## triclinic K2Sb2TeSe3 (space group P1), on the lattice of Rb2Sb2TeSe3
B3LYP results
calculated smallest direct gap: 2.513 eV

## tetragonal ZnWSi2 (space group I-4m2)
optB88-vdW results
formation energy: 0.34 eV per atom

## NbVN (space group P4/nmm)
MACE-MPA-0 (machine-learned potential) results
elastic constant C44: 71.68 GPa
Poisson's ratio (Hill average): 0.325
longitudinal speed of sound in a polycrystal: 7.356 km/s
transverse speed of sound in a polycrystal: 3.745 km/s
elastic Debye temperature: 548.4 K

## cubic AlNiMn6 (space group Pm-3)
PET-OMat-S (machine-learned potential) results
longitudinal speed of sound in a polycrystal: 6.211 km/s
transverse speed of sound in a polycrystal: 3.558 km/s
elastic Debye temperature: 525.8 K